Computed values

Formula; Space group; Method; D_calc [g/cc]; Mean NN distance [Å]; Lattice parameter along the a axis [Å]; Lattice constant c [Å]; Average Os-site bond length (8 nearest neighbors) [Å]
MnOsCo6Ga4; I4/mmm; DFT-PBEsol; 10.65; 2.474; 3.719; 19.79; 2.489